Calculated properties

| compound | space group | system | functional | remark | result |
|---|---|---|---|---|---|
| Fe3Al | Fm-3m | In substituting for Al, 1 in 8 | DFT-r2SCAN | doubtful: the average over energy may be far from the value at the Fermi level itself, and can even change the other way | density of states within about 0.4 eV of the Fermi level 0.737 states/eV per atom; spin polarisation near the Fermi level -53.42 % |
| L11 PtCu | R-3m | Ag substituting for Pt, 25% Ag | revPBE | - | density of states within about 0.4 eV of the Fermi level 0.462 states/eV per atom |
| orthorhombic palladium diselenide | Pbca, orthorhombic | neutral point defect Se_Pd, 24-site supercell | r2SCAN+rVV10 | - | density of states within about 0.4 eV of the Fermi level 0.547 states/eV per atom |
| ZrTi4N5 | I4/m, tetragonal | point defect Mo_Ti, 1 out of 16 | DFT-PBEsol | - | density of states within about 0.4 eV of the Fermi level 0.413 states/eV per atom |
| Ti3Mo2WSe12 | P-62m | - | GFN1-xTB (tight binding) | doubtful: it relaxed to a cell whose proportions differ from the given one's by over 8% | density of states within about 0.4 eV of the Fermi level 0.571 states/eV per atom; highest zone-centre vibration of the computed cell 283.6 cm⁻¹; energy of mixing from TiMoSe4 and TiWSe4 in the P-6m2 structure 0.642 meV/atom |
| Pt4S2Se3Te3 | P3m1 | Cl substituting for S (site 1 of 2), 16.7% Cl | r2SCAN+D3(BJ) | - | density of states within about 0.4 eV of the Fermi level 0.316 states/eV per atom |
| WMo2 | P-3m1 | Zr substituting for W, 11.1% Zr | DFT-PBEsol | - | density of states within about 0.4 eV of the Fermi level 0.571 states/eV per atom |
| SrBaNb2O6 | P4/mmm | F substituting for O (site 2 of 2), 16.7% F | DFT-PBE | - | density of states within about 0.4 eV of the Fermi level 0.350 states/eV per atom |
| GaAl | Pm, monoclinic | - | DFT (LDA) | - | density of states within about 0.4 eV of the Fermi level 0.373 states/eV per atom |
| Ti3VSi2Ge2 | Pmmm, orthorhombic | point defect Sn_Ge, 1 out of 8 | DFT-r2SCAN | - | density of states within about 0.4 eV of the Fermi level 0.602 states/eV per atom |
| Sn5C3 | P-43m, cubic | point defect Ga_Sn (4-fold site), 1 out of 20 | SCAN | doubtful | density of states within about 0.4 eV of the Fermi level 0.285 states/eV per atom |
| Ru2Cl3Br3 | Amm2, orthorhombic | point defect Pb_Ru, 1 out of 8 | rVV10 | doubtful | density of states within about 0.4 eV of the Fermi level 0.708 states/eV per atom |
| Be24HfMn | C2/m, monoclinic | neutral point defect Va_Be (site 1 of 10), 26-site supercell | DFT-PBE | - | density of states within about 0.4 eV of the Fermi level 0.247 states/eV per atom; spin polarisation near the Fermi level 2.54 %; net spin moment of the cell 2.531 μB; largest spin moment on one atom 2.551 μB |
| Zr3C2 | R3m, rhombohedral | - | DFT-r2SCAN | doubtful: the average over energy may be far from the value at the Fermi level itself, and can even change the other way | density of states within about 0.4 eV of the Fermi level 0.393 states/eV per atom |
| CoNi3Si8 | Pm-3m, cubic | neutral point defect Va_Si, 24-site supercell | PW91 | - | density of states within about 0.4 eV of the Fermi level 0.277 states/eV per atom |
| TaWMoN3 | Pmn21, orthorhombic | neutral point defect Va_Ta, 24-site supercell | DFT-PBEsol | - | density of states within about 0.4 eV of the Fermi level 0.339 states/eV per atom |
| ZrMn4Al8 | I4/mmm, tetragonal | - | DFT-PBEsol | - | density of states within about 0.4 eV of the Fermi level 0.658 states/eV per atom |
| InSbTe3 | R3m | Br substituting for Te (next to 3 Sb), 8.33% Br | PBE+D3(BJ) | - | density of states within about 0.4 eV of the Fermi level 0.285 states/eV per atom |
| HfTiTa2Nb2C6 | P3m1, trigonal | - | DFT-PBEsol | - | density of states within about 0.4 eV of the Fermi level 0.308 states/eV per atom |
| WVS4 | Amm2, orthorhombic | neutral vanadium antisite on the W site, biaxially strained by -3% in the (10-10) plane, cell of 24 atoms | PBE+D3(BJ) | - | density of states within about 0.4 eV of the Fermi level 0.427 states/eV per atom; spin polarisation near the Fermi level -13.60 %; net spin moment of the cell 2.675 μB; largest spin moment on one atom 0.542 μB |
| LaTh3Zn2 | Fmm2, orthorhombic | - | r2SCAN+D3(BJ) | - | density of states within about 0.4 eV of the Fermi level 1.065 states/eV per atom |
| CaScPt4 | F-43m, cubic | point defect Sr_Ca, 1 out of 4 | DFT-PBEsol | - | density of states within about 0.4 eV of the Fermi level 0.675 states/eV per atom |
| WSi2C3 | P3m1, trigonal | point defect N_C (site 4 of 6), 1 out of 24 | DFT-PBE | - | density of states within about 0.4 eV of the Fermi level 0.310 states/eV per atom |
| Pt2CuAl6 | P-3m1, trigonal | neutral point defect Cu_i, 36-site supercell | AM05 | doubtful | density of states within about 0.4 eV of the Fermi level 0.308 states/eV per atom |
| lutetium nickel borocarbide | I4/mmm, tetragonal | point defect Cu_Ni, 10% Cu doping | DFT-PBE | doubtful: the average over energy may be far from the value at the Fermi level itself, and can even change the other way | density of states within about 0.4 eV of the Fermi level 0.432 states/eV per atom |
| PdPt2Co3O6 | C2/m, monoclinic | - | DFT (LDA) | - | density of states within about 0.4 eV of the Fermi level 0.258 states/eV per atom; energy of mixing from PdCoO2 and PtCoO2 in the R-3m structure 1.781 meV/atom |
| TaWN2 | Pmm2, orthorhombic | - | WC | - | density of states within about 0.4 eV of the Fermi level 0.397 states/eV per atom |
| TaWTi2N4 | P3m1 | - | TPSS | - | density of states within about 0.4 eV of the Fermi level 0.395 states/eV per atom |
| Ag3Al4 | I4/mmm, tetragonal | point defect Cd_Al (next to 4 Ag and 8 Al), 1 out of 20 | DFT (LDA) | - | density of states within about 0.4 eV of the Fermi level 0.309 states/eV per atom |
| MgB2Si2 | Pnnm, orthorhombic | point defect N_Si, 25% N doping | DFT (LDA) | - | density of states within about 0.4 eV of the Fermi level 0.299 states/eV per atom |
| indium metal | P63/mmc, hexagonal | point defect Sn_In (site 2 of 2), 2.78% Sn doping | DFT-PBE | - | density of states within about 0.4 eV of the Fermi level 0.475 states/eV per atom |
| ZnSiCS | R3m | P substituting for C, 1 in 7 | DFT-r2SCAN | - | density of states within about 0.4 eV of the Fermi level 0.175 states/eV per atom |